Simulation summary

Crystal, Symmetry, Case, Theory, Remark, E_surf [J/m^2], lab value
(010)-oriented Si2CGe surface, Cm, 5.1 Å film, RPBE, doubtful: it includes the strain energy of another functional's geometry, 1.00, -
(10-10)-oriented CuCo surface, P63/mmc, 4.3 Å film, MEAM (force field), -, 1.55, -
(100)-oriented D022 Al3V surface, -, 9.4 Å film, r2SCAN, -, 2.10, -
(11-20)-oriented TiS surface, P-6m2, 8.1 Å film, r2SCAN, doubtful: it includes the strain energy of another functional's geometry, 1.82, -
(110)-oriented c-BP surface, -, 4.8 Å film, SCAN, doubtful: it includes the strain energy of another functional's geometry, 2.19, -
(11-20)-oriented ZnCd surface, P-6m2, 5.8 Å film, PBE, -, 0.37, -
(111)-oriented face-centered cubic Cd surface, -, 22.7 Å film, PW91, doubtful: it includes the strain energy of another functional's geometry, 0.25, Cd (phase not stated): mean surface energy 0.67 J/m² (573 K)
(001)-oriented rocksalt ZrN surface, Fm-3m, 11.4 Å film, PBE, doubtful: it includes the strain energy of another functional's geometry, 1.33, -
(11-20)-oriented VSe surface, P63/mmc, 5.5 Å film, PBE, not the ground state, 0.72, -
(010)-oriented MgSnO2 surface, P21/m, 7.0 Å film, LDA, doubtful: it includes the strain energy of another functional's geometry, 0.90, -
(100)-oriented Al2GaN2As surface, I-4m2, 10.1 Å film, PET-OMat-S (machine-learned potential), -, 0.71, -
Ag3Pt, Pm-3m, "(111) surface, 9.3 Å film", PET-OMat-S (machine-learned potential), -, 0.91, -